{"formula": "rhombohedral aluminum carbide", "case": "vanadium-for-aluminum substitution (4-fold site), substituted fraction x = 1/36", "xc": "PBEsol", "remark": "doubtful: the moment doesn't fit the electron count, so bands are partly filled on this k-mesh", "net spin magnetization integrated over the cell [μ_B]": 1.546, "largest single-site spin moment (m_max) [μ_B]": 0.912}